Q: What does r2SCAN+rVV10 give for BaZrO3(100) on an InP(100) substrate, coincidence cell 2?
A: The work of separation is 1.19 J/m², the shortest distance across is 2.13 Å and the interface dipole is -0.562 eV.

Q: What does r2SCAN with hybrid band edges give for the a-Y0.6Si0.4O1.24N0.31/4H-SiC interface (remark: a learned potential made the glass; this method failed a lab check: barrier for electrons)?
A: The electron barrier is 1.00 eV.

Task: estimate the r2SCAN+rVV10 result for cubic ZnS(111)B on a SnS2(0001) substrate, coincidence cell 2.
Answer: interface dipole -0.0121 eV

Task: estimate the DFT-r2SCAN result for a WSi2/Si(001) Schottky junction.
Answer: interface energy 1.71 J/m²

Task: estimate the r2SCAN+rVV10 result for rock-salt HfC [Fm-3m].
Answer: shear modulus 198 GPa and Young's modulus 470 GPa
When HfC (Fm-3m) is measured, the shear modulus is 179 GPa (rock salt) and the Young's modulus is 414 GPa.

Task: estimate the DFT-r2SCAN result for NaCa2IO6 [P21/c].
Answer: volume 12.7 Å³ per atom

Task: estimate the r2SCAN+rVV10 result for ZnTe(110) on an AlInAs2(100) [zincblende (110)] substrate.
Answer: work of separation 1.33 J/m², shortest distance across 2.40 Å and interface dipole -0.141 eV

Task: estimate the r2SCAN+rVV10 result for Cu(100) on a Th(100) substrate.
Answer: work of separation 2.96 J/m², shortest distance across 3.00 Å and contact potential 1.06 eV

Task: estimate the r2SCAN+rVV10 with HSE06 band edges result for PtSi(100) on a 4H SiC(0001)A substrate (remark: this method failed a lab check: a barrier's change between two metals on one substrate).
Answer: electron barrier 1.84 eV and hole barrier 1.30 eV

Q: What does r2SCAN+rVV10 with HSE06 band edges give for BiOI(001) grown on BaZnOS(010)?
A: The valence offset (film less substrate) is -1.07 eV and the conduction offset (film less substrate) is -2.43 eV.

Task: estimate the r2SCAN+rVV10 with HSE06 band edges result for monolayer Sb2Te3 on AuIn2(111) (remark: this method failed a lab check: a barrier's change between two contacts, against spectra).
Answer: electron barrier -0.210 eV and hole barrier 0.944 eV

Task: estimate the DFT-r2SCAN result for a La5Si3/Ge(001) Schottky junction.
Answer: interface energy -0.726 J/m²